Calculated properties

| Crystal | Space group | Functional | Remark | Highest Γ-point phonon frequency [1/cm] |
|---|---|---|---|---|
| LiZrRhPb | F-43m | PET-OMat-S (machine-learned potential) | without LO-TO splitting | 351 |